Formula & Case & Theory & Remark & Result \\
\hline
gas-phase reaction Se(SiMe3)2 + NH3 → Se(SiMe3)(NH2) + SiHMe3 & - & r2SCAN-D4//PBE0-D3(BJ) & not checked against measurements; a lower saddle may have been missed; the barrier from the reactants' complex may be much higher & activation enthalpy at 298 K (one step, from separated reactants) 367.5 kJ/mol \\
gas-phase reaction Rh(iPr-amd)(CO)2 + H2 → RhH(CO)2 + HiPr-amd & iPr-amd: N,N'-diisopropylacetamidinato & r2SCAN-D4//PBE0-D3(BJ) & not checked against measurements; the saddle lies below the separated products; oxidative addition wasn't searched & activation enthalpy at 298 K (one step, from separated reactants) 76.0 kJ/mol \\
gas-phase reaction between RuOF$_4$ and H$_2$ yielding the addition product RuH(OH)F$_4$ & - & PBE0-D3(BJ)//ωB97X-D3(BJ) & not checked against measurements; spin-contaminated & activation enthalpy at 298 K (from separated reactants, singlet path) 185.8 kJ/mol \\
the gas-phase reaction MoCpMe(CO)3 + NH3 → MoCp(NH2)(CO)3 + CH4 & - & CCSD(T)//PBE0-D3(BJ) & not checked against measurements; the barrier from the reactants' complex may be much higher & activation enthalpy at 298 K (one step, from separated reactants) 235.3 kJ/mol \\
the gas-phase reaction SiH3N(C(CH3)(NCH(CH3)2))(CH(CH3)2) → SiHN(C(CH3)(NCH(CH3)2))(CH(CH3)2) + H2 & - & rev-vdW-DF2//PBE0-D3(BJ) & the same calculation in ωB97M-V missed its lab check on main-group barriers & activation enthalpy at 298 K (one step) 196.4 kJ/mol \\
bimolecular gas-phase insertion step SiF$_2$ + SiH$_2$Cl$_2$ → SiHCl$_2$SiHF$_2$ & - & CCSD(T)//ωB97X-D3(BJ) & the same calculation in ωB97M-V missed its lab check on activation energies & activation enthalpy at 298 K (from separated reactants, singlet path) 113.5 kJ/mol \\
gas-phase reaction SnH3Ph → SnH2 + C6H6 & - & r2SCAN-D4//PBE0-D3(BJ) & not checked against measurements & activation enthalpy at 298 K (one step) 189.8 kJ/mol \\
gas-phase oxygen transfer Ru(tmm)(CO)2 + N2O → RuO(tmm)(CO)2 + N2 & tmm: trimethylenemethane & PW6B95-D3(BJ)//ωB97X-D3(BJ) & the same calculation in ωB97M-V missed its lab check on activation energies & activation enthalpy at 298 K (from separated reactants, triplet path) 184.3 kJ/mol \\
TiF$_4$ + SiHCl$_3$ → Ti(SiCl$_3$)F$_3$ + HF (silylation, gas phase) & - & r2SCAN-D4//ωB97X-D3(BJ) & not checked against measurements; the saddle lies below the separated products & activation enthalpy at 298 K (from separated reactants, singlet path) 199.0 kJ/mol \\
gas-phase abstraction Ir(EtCp)(cod) + CH3 → Ir(cyclo[CH2CH2CHCHCH2CHCHCH])(EtCp) + CH4 & cod: 1,5-cyclooctadiene & PBE0-D3(BJ)//ωB97X-D3(BJ) & the same calculation in ωB97M-V missed its lab check on activation energies & activation enthalpy at 298 K (from separated reactants, doublet path) 19.2 kJ/mol \\
the gas-phase reaction SeI2 + NH3 → SeI(NH2) + HI & - & CCSD(T)//PBE0-D3(BJ) & not checked against measurements; the barrier from the reactants' complex may be much higher & activation enthalpy at 298 K (one step, from separated reactants) 68.0 kJ/mol \\
abstraction reaction RhCl(CO)$_2$ + SiH$_3$ → Rh(CO)$_2$ + SiH$_3$Cl in the gas phase & - & r2SCAN-D4//ωB97X-D3(BJ) & the same calculation in ωB97M-V missed its lab check on activation energies; the saddle lies below the separated products & activation enthalpy at 298 K (from separated reactants, doublet path) -134.1 kJ/mol \\